## 4H-SiC (P63mc), Si on C's site next to interstitial O, 4H polytype, charge -1, spin 1/2, on the hexagonal site of C, about Cs symmetry, nucleus: C with 4 Si at 1.88 to 1.89 Å, 3.22 Å from the atom with the most spin
DD-PBE0 on HSE06 geometries results
remark: this charge is never the stable one
A_iso(¹³C): 29.5 MHz
¹³C anisotropic hyperfine parameter b (A∥ = a + 2b): 4.18 MHz
net unpaired spin inside the atomic Voronoi polyhedron: 0.047 electrons